DFT results

MACE-MPA-0 (machine-learned potential) gives the Ga-Bi compound GaBi in #166 an energy relative to the CsCl-type phase of 42.96 meV/atom.
GGA-PBE gives the Ti-Zn compound TiZn in #166 (remark: doubtful: it includes the strain energy of another functional's geometry) an energy relative to the CsCl-type phase of 155.8 meV/atom.
rev-vdW-DF2 predicts that TlI in Fm-3m has an energy relative to the CsCl-type phase of -5.37 meV/atom.
GGA-PBE gives the Fe-Ni compound FeNi in #166 (remark: doubtful: it includes the strain energy of another functional's geometry) an energy relative to the CsCl-type phase of -74.63 meV/atom.
MEAM (force field) predicts that L10 FePt has an energy relative to the CsCl-type phase of -256.1 meV/atom.
MEAM (force field) predicts that the Cu-Zr compound CuZr in #8 has an energy relative to the CsCl-type phase of -34.73 meV/atom.